We ran HSE on NpO3 (I4/mcm) and found that its calculated least direct gap is 3.41 eV. When C10H20F2N2O2Si2 (No. 14) is calculated with HSE, the calculated least direct gap is 6.32 eV and the calculated band gap with spin-orbit coupling is 6.25 eV. When AcInPuO6 (No. 163) is calculated with r²SCAN+U, the calculated least direct gap is 1.39 eV and the calculated band gap with spin-orbit coupling is 1.03 eV. When SrBiO(BO3) (No. 12) is calculated with r²SCAN, the calculated least direct gap is 3.71 eV and the calculated band gap with spin-orbit coupling is 3.17 eV.